DFT (r2SCAN) run on Ge-doped Ru(0001)/bcc Ta(110) coincidence interface, interfacial solute density of one atom per 0.76 nm², 6:5 surface cells in coincidence at 19.5°, tantalum layer strained by 0.2% and -1.8% (remark: not checked against measurements; an idealized interface, with no sites tried inside the Ta; the conductor would break within itself first) finished: solute segregation energy to the free Ru fracture surface relative to a substitutional site in bulk Ru (negative if bound) = -1.70 eV
DFT (r2SCAN) run on Ag at the coincidence interface of Ru(0001) with Si-terminated 3C-SiC(111), one solute atom per 0.76 nm², matched at 4:3 surface cells, rotated by 30°, SiC strained by 1.4% and 1.4% (remark: not checked against measurements; an idealized interface, with no sites tried inside the SiC) finished: solute segregation energy to the free Ru fracture surface relative to a substitutional site in bulk Ru (negative if bound) = -1.78 eV
DFT (r2SCAN) run on Pt in hcp Ru at the symmetric tilt grain boundary with boundary plane (112̄1) and rotation axis [11̄00], solute coverage of one atom per 0.84 nm² (remark: not checked against measurements; the host has moments that may be an artifact) finished: solute energy at the most stable free-surface site on either side of the fracture, relative to substitutional solution in bulk Ru (negative = segregates) = -0.87 eV